First-principles data

| Crystal | Symmetry | Case | Functional | Remark | Substitution energy [eV] |
|---|---|---|---|---|---|
| RbK2SbBr6 | R3 | S substituting for Br (site 2 of 2), 1 in 18 | hybrid DFT (HSE06) | - | 2.27 |
| rhombohedral CoNi2CuAl4 | R-3m | point defect Fe_Ni, 1 in 8 | DFT (r2SCAN) | - | 1.05 |
| 1T-PdTe2 | - | point defect Sb_Pd, 1 in 9 | hybrid DFT (HSE06) | doubtful: it includes the strain energy of another functional's geometry | 1.48 |
| monoclinic In2AlP3 | Pm | point defect Zn_Al (site 2 of 2), 1 in 4 | PET-OMAD-S (machine-learned potential) | - | 1.09 |
| monoclinic SrScAgTe3 | P21/m | point defect Mg_Ag, 1 in 4 | hybrid DFT (HSE06) | - | -0.24 |
| monoclinic Na2TeO3 | P21/c | point defect Se_O (site 3 of 3), 1 in 24 | r²SCAN+rVV10 | - | 3.14 |
| monoclinic CrTiHfN3 | Cm | point defect Fe_Ti (site 1 of 2), 1 in 6 | MACE-MPA-0 (machine-learned potential) | - | 3.67 |
| stannite Cu2HgSnTe4 | - | point defect S_Te, 1 in 16 | DFT (r2SCAN) | - | -0.19 |
| zircon-type ScVO4 | I41/amd | point defect Pt_Sc, 1 in 6 | hybrid DFT (HSE06) | - | 11.07 |
| triclinic Cd3ZnS3Te | P1 | point defect Ag_Cd (site 2 of 6), 1 in 12 | DFT-LDA | doubtful: it includes the strain energy of another functional's geometry | 1.16 |
| FeGe2 | I4/mcm | Ta substituting for Ge, 1 in 16 | DFT (r2SCAN) | - | -0.19 |
| hexagonal Mg3ZnAl3 | P63/m | point defect Sn_Al, 1 in 12 | DFT (r2SCAN) | doubtful | 0.39 |